Calculated properties

* single NbOBr2 sheet adopting the NbOI2 crystal structure, at +4% strain along the metal-oxygen chain axis with the other axis held, in a form with no polar shift, on the polar form's lattice: PBEsol (remark: not checked against measurements) ΔE relative to the polar phase 310.82 meV per 8-atom cell
* thermal ALD of Al3Sc on Al/Sc-terminated Al3Sc(111) from ScCp3, then Al(CH3)3, doses: 10 Pa for 2 s then 100 Pa for 10 s, with 5 s purges: a mean-field microkinetic model on rev-vdW-DF2 (worse than guessing on published processes) (remark: this model missed its lab check; the precursor already loosens a ligand as it lands; the model has no sink for the precursor's carbon, so any that stays limits growth; no growth of Al3Sc, with solid C favoured; that may be false, as this functional puts deposition too far uphill; not yet steady) net areal density of Al atoms added per cycle at 300 °C 0.00 atoms/nm², net areal density of Sc atoms added per cycle at 300 °C 0.00 atoms/nm²